* nickel tantalum oxide (Ni₄Ta₂O₉) (Pbcn, no. 60): r²SCAN+U formation energy -2.16 eV per atom
* VFeNi6 (P4/mmm): r²SCAN+rVV10 formation energy -0.14 eV per atom
* zirconium titanium nitride (Zr₂TiN) (Cmcm, no. 63): r2SCAN formation energy -0.95 eV per atom
* yttrium fluoride (YF₃) (P6₃/mmc, no. 194): optB86b-vdW formation energy -3.96 eV per atom [experiment: YF3 (Pnma): formation enthalpy -1718.8 kJ/mol (298 K)]
* gold chromium selenide (AuCrSe₂) (R3m, no. 160): r²SCAN+rVV10 formation energy -0.42 eV per atom
* FeBe intermetallic (P6₃/mmc, no. 194): r2SCAN formation energy -0.06 eV per atom
* Mg₂ZnS₂Br₂ (P3m1, no. 156): r²SCAN+rVV10 formation energy -1.38 eV per atom
* vanadium sulfide (VS) (P6₃mc, no. 186): PBE formation energy -0.90 eV per atom [experiment: VS (phase not stated): formation enthalpy -45 kcal/mol (298 K)]
* uranium rhodium silicide (URhSi) (Pnma, no. 62): r2SCAN formation energy -0.80 eV per atom
* potassium gold iodide (KAuI₂) (I4/mcm, no. 140): r2SCAN formation energy -0.87 eV per atom
* scandium aluminum oxide (ScAlO₃) (P6₃/mmc, no. 194): r²SCAN+U formation energy -3.65 eV per atom
* UPd₂Ga₃ intermetallic (P6/mmm, no. 191): r2SCAN formation energy -0.60 eV per atom